DFT results

Compound; Symmetry; System; Functional; Remark; Result
Sr₃FeN₃; P6₃/m; bismuth substituting for strontium, 1 in every 12 substituted; MACE-MPA-0 (machine-learned potential); -; substitution energy 1.9 eV
BaHo₂PdO₅(101); P4/mbm; 4.3 Å thin film; GGA-PBEsol; -; "average nearest-neighbour interatomic distance 2.119 Å; height difference between the highest and lowest nuclei in the film 3.143 Å; minimum distance between any two atoms 1.957 Å"
CoNi₂Sn₄(110); C2/m; 3.8 Å thin film; HSE03; -; calculated bandgap 0.0 eV
2H delafossite CuAlO₂(10-10); -; 9.9 Å thin film; N12-SX; -; calculated direct band gap 3.523 eV
SrPdZn; Pnma; -; r²SCAN; -; mean atomic volume 22 Å³/atom
TaV₂Ga; P4/mmm; -; GGA-PBEsol; -; "c33 303.2 GPa; c44 87.06 GPa; Hill-averaged Poisson ratio 0.295"
CuGe₂As₃(010); Cc; 5.9 Å thin film; vdW-DF2; -; electron work function 5.1 eV
Ta₃Mo₅; Cmmm; neutral antisite molybdenum on the tantalum sublattice (site 2 of 2), 32-atom host supercell, Mo-rich regime; GGA-PBEsol; -; E_f -0.1 eV
NaAgN2O4; Fdd2; -; HSE; doubtful: it relaxed to a cell whose proportions differ from the given one's by over 8%; calculated direct band gap 4.236 eV
Sn₅Ge₄Si; Cm; -; MACE-MPA-0 (machine-learned potential); -; "G_H 17.30 GPa; Young's modulus (Voigt–Reuss–Hill average) 46.15 GPa; Hill-averaged Poisson ratio 0.334; theoretical Vickers hardness (H_v, empirical model) 2.612 GPa"
HfSnPtS6; P3m1; neutral Pt-on-Sn antisite, 36-atom cell, from the pure elements; HSE06+D3(BJ); doubtful: it includes the strain energy of another functional's geometry; E_f 0.3 eV
Nb₃Au(110); P4/mmm; 11.9 Å thin film; PET-OMAD-S (machine-learned potential); -; γ_surf 2.0 J m-2